{"formula": "monoclinic HfO2", "sg": "P21/c", "case": "Ru on Hf's site, net spin 1 μB at charge -1 and 0 μB at charge -2", "xc": "HSE06", "remark": "such barriers missed their lab check, and real ones can be far lower", "classical activation energy for electron capture at charge -1, from the CC diagram [eV]": 0.15, "Marcus barrier for conduction-band electron capture by the -1 charge state [eV]": 0.12}
{"formula": "alpha-quartz O2Si", "case": "substitutional Sb impurity at the Si site (Sb_{Si}), total spin moment of 1 μB in the 0 charge state and 0 μB in the -1 charge state, with a metastable structure in the 0 charge state", "xc": "HISS", "remark": "such barriers missed their lab check, and real ones can be far lower", "classical activation energy for electron capture at charge 0, from the CC diagram [eV]": 1.09, "Marcus barrier for conduction-band electron capture by the 0 charge state [eV]": 1.02, "hole capture barrier from Marcus theory (initial charge state -1) [eV]": 1.64}
{"formula": "beta-Ga2O3", "sg": "C2/m, #12", "case": "substitutional Fe impurity at the Ga site (Fe_{Ga}), Ga site, CN = 6 (O), d_avg = 2.00 Å, M = 5 μB (q = 0), 4 μB (q = -1)", "xc": "r²SCAN", "remark": "one charge would lose its carrier to a band; the host also self-traps holes; this level is far from its measurements; such barriers missed their lab check, and real ones can be far lower", "classical h⁺ capture barrier (CCD curve crossing, q_initial = -1) [eV]": 1.60}
{"formula": "4H-CSi", "case": "substitutional B impurity at the C site (B_{C}), at the k site of C, total magnetic moment 1 μ_B for q = 0 and 0 μ_B for q = -1", "xc": "HSE06", "remark": "from an extrapolated curve; such barriers missed their lab check, and real ones can be far lower", "classical h⁺ capture barrier (CCD curve crossing, q_initial = -1) [eV]": 0.08}
{"formula": "C", "sg": "Fd-3m", "case": "Al on C's site, net spin 2 μB at charge +1 and 1 μB at charge 0", "xc": "HISS", "remark": "the carrier changes its orbital on the way; from an extrapolated curve; such barriers missed their lab check, and real ones can be far lower", "classical h⁺ capture barrier (CCD curve crossing, q_initial = 0) [eV]": 0.01}
{"formula": "diamond cubic Si", "sg": "Fd-3m, #227", "case": "B-vacancy complex (V_{Si}–B_{Si}), total magnetic moment 0 μB for q = +1 and 1 μB for q = 0", "xc": "HISS", "remark": "the carrier changes its orbital on the way; such barriers missed their lab check, and real ones can be far lower", "classical h⁺ capture barrier (CCD curve crossing, q_initial = 0) [eV]": 0.12}
{"formula": "β-N4Si3", "case": "substitutional Sb impurity at the N site (Sb_{N}), N site, CN = 3 (Si), d_avg = 1.74 Å, M = 0 μB (q = +4), 1 μB (q = +3)", "xc": "DD-r2SCAN", "remark": "it has rearranged away from the named sites; an unsure charge correction; such barriers missed their lab check, and real ones can be far lower", "classical h⁺ capture barrier (CCD curve crossing, q_initial = +3) [eV]": 0.06, "hole capture barrier from Marcus theory (initial charge state +3) [eV]": 0.06}
{"formula": "α-Ge", "case": "H–vacancy complex (H_{i}–V_{Ge}), total magnetic moment 1 μB for q = 0 and 0 μB for q = -1", "xc": "HISS", "remark": "the spin is unsure; a lower electronic state was found; from an extrapolated curve; such barriers missed their lab check, and real ones can be far lower", "classical h⁺ capture barrier (CCD curve crossing, q_initial = -1) [eV]": 0.08}
{"formula": "monoclinic O2Zr", "sg": "P21/c, #14", "case": "Zr vacancy (V_{Zr}), total spin moment of 0 μB in the -2 charge state and 1 μB in the -3 charge state, with a metastable structure in the -3 charge state", "xc": "HISS", "remark": "one charge is never the lowest (negative U); a lower electronic state was found; the carrier changes its orbital on the way; one vibration describes it poorly; the host also self-traps holes; such barriers missed their lab check, and real ones can be far lower", "classical h⁺ capture barrier (CCD curve crossing, q_initial = -3) [eV]": 0.59}
{"formula": "zinc blende Si0.5Ge0.5", "case": "substitutional Ni impurity at the Si site (Ni_{Si}), alloy with ordered site occupancy, spin-only moment 1 μ_B at charge state -1, 2 μ_B at charge state -2", "xc": "HSE06", "remark": "the spin is unsure; such barriers missed their lab check, and real ones can be far lower", "classical activation energy for electron capture at charge -1, from the CC diagram [eV]": 0.27, "Marcus barrier for conduction-band electron capture by the -1 charge state [eV]": 0.23, "hole capture barrier from Marcus theory (initial charge state -2) [eV]": 0.73}
{"formula": "GaInO4Zn", "sg": "P2/m, #10", "case": "oxygen–indium divacancy (V_{O}–V_{In}), In and O sites in an ordered cation arrangement, the In site with 6 O neighbours (mean distance 2.19 Å), the O site with 3 In + 1 Zn (mean distance 2.12 Å), net moment of 1 μB in charge state +2 and 2 μB in charge state +1, taking the metastable configuration of charge state +1", "xc": "HSE06", "remark": "one charge is never the lowest (negative U); from an extrapolated curve; such barriers missed their lab check, and real ones can be far lower", "classical activation energy for electron capture at charge +2, from the CC diagram [eV]": 0.21, "Marcus barrier for conduction-band electron capture by the +2 charge state [eV]": 0.23, "hole capture barrier from Marcus theory (initial charge state +1) [eV]": 1.13}
{"formula": "wurtzite GaN", "sg": "P63mc, #186", "case": "vacancy–Sc complex (V_{N}–Sc_{Ga}), total spin moment of 0 μB in the +3 charge state and 1 μB in the +2 charge state, with a metastable structure in the +3 charge state", "xc": "r²SCAN", "remark": "the pair isn't bound at some charges; one charge would lose its carrier to a band; such barriers missed their lab check, and real ones can be far lower", "classical activation energy for electron capture at charge +3, from the CC diagram [eV]": 1.66, "Marcus barrier for conduction-band electron capture by the +3 charge state [eV]": 1.87, "classical h⁺ capture barrier (CCD curve crossing, q_initial = +2) [eV]": 0.41, "hole capture barrier from Marcus theory (initial charge state +2) [eV]": 0.40}
{"formula": "sapphire (Al2O3)", "case": "substitutional Sb impurity at the Al site (Sb_{Al}), total magnetic moment 1 μB for q = -1 and 0 μB for q = -2", "xc": "HSE06", "remark": "such barriers missed their lab check, and real ones can be far lower", "classical activation energy for electron capture at charge -1, from the CC diagram [eV]": 0.02, "Marcus barrier for conduction-band electron capture by the -1 charge state [eV]": 0.02}